First-principles data

formula & space group & case & method & remark & result \\
\hline
tungstenite (tungsten(IV) sulfide) & #194 & S-site Se, 2H polytype, at the measured lattice, charge 0, atom: W with 5 S at 2.40 Å and 1 Se at 2.52 Å, 2.5 Å from the defect & PBEsol ΔSCF on r²SCAN geometries & such values missed their lab check, which had only other elements & W 4f core-level shift (CLS) referenced to the ideal bulk crystal -0.06 eV \\
2H-tungsten(IV) selenide & - & O–P complex (O_{Se}–P_{Se}), 2H polytype, at the measured lattice, charge -1, atom: W with 1 O at 2.07 Å, 1 P at 2.44 Å and 4 Se at 2.52 to 2.56 Å, 2.1 Å from the defect & r²SCAN ΔSCF & such values missed their lab check, which had only other elements & W 4f core-level shift (CLS) referenced to the ideal bulk crystal -0.32 eV; initial-state component of the tungsten 4f XPS chemical shift, referenced to the defect-free host -0.35 eV; screening contribution to the W 4f binding-energy shift with respect to the pristine crystal 0.03 eV \\
a-HfO2-coated WSe2 monolayer & - & W atom (bonded to 5 Se at 2.49 to 2.53 Å and 2 W at 3.09 to 3.11 Å; 2.5 Å from the defect's centre; 3.1 Å into the monolayer WSe2 from the interface) at a Se vacancy (charge 0; 1.6 Å into the monolayer WSe2 from the interface) in a stack & r²SCAN ΔSCF on HSE06+D3(BJ) geometries & atoms' shifts narrowly missed their lab check; one small model of the interface & core-level W 4f binding-energy shift (relative to the mean line inside the monolayer WSe2 without the defect) 0.08 eV \\
wurtzite gallium mononitride & - & Ga-site W, charge +3, atom: W with 4 N at 1.88 Å, part of the defect & HSE06 ΔSCF on r²SCAN geometries & such values missed their lab check, which had only other elements; the reference defect: metastable, as the same atoms form a lower defect & W 4f XPS chemical shift vs. interstitial W (q = 0) 5.95 eV \\